Within DFT (PBE), C3Sn (P-4m2) is found to have a theoretical direct band gap of 0.574 eV. Sc$_5$AlN$_6$ (C2/m) (-1.5% biaxial strain in the (001) plane) was studied in DFT (PBEsol), where its theoretical band gap E$_g$ equals 0.00 eV. Al$_4$P$_2$AsSb (Cm) (on the lattice of Ga4P2AsSb) was studied in GFN1-xTB (tight binding), where its G$_{Hill}$ equals 28.38 GPa, its E$_{Hill}$ equals 69.75 GPa, its Poisson's ratio ν$_H$ in the Hill approximation equals 0.229, its aggregate compressional wave velocity V$_P$ equals 5.077 km s⁻¹, its transverse wave speed c$_T$ in a polycrystalline solid equals 3.011 km s⁻¹ and its Θ$_D$ (elastic) equals 342.8 K. Hf$_3$Mo$_3$C$_4$Si$_2$ (P-3m1) was studied in revPBE, where its electronic DOS in a window of about ±0.4 eV centered on the Fermi energy equals 0.460 states/eV per atom. Within DFT (PBE), CsRbSn$_2$Br$_6$ (P4/mmm) is found to have a unit cell dimension a of 5.896 angstrom, a cell length c of 11.79 angstrom, a mass density of 3.788 g/cm^3 and an avg. NN distance r$_{NN}$ of 3.184 angstrom. Within DFT (PBEsol), TlTcO4 (I41/a) is found to have a mass density of 5.808 g/cm^3, an avg. NN distance r$_{NN}$ of 1.902 angstrom, a unit cell dimension a of 5.726 angstrom, a cell length c of 12.77 angstrom and an average of the 8 shortest interatomic distances from the Tl site of 2.863 angstrom. GeBi$_3$SbTe$_7$ (P3m1) was studied in HSE03 (remark: doubtful: the step to a band edge, which was taken from another method's bands, may not hold here), where its theoretical band gap E$_g$ equals 0.51 eV. YSc$_2$Ga$_3$N$_6$ (Cm) was studied in PET-OMat-S (machine-learned potential), where its volume per atom equals 11.6 Å^3/atom.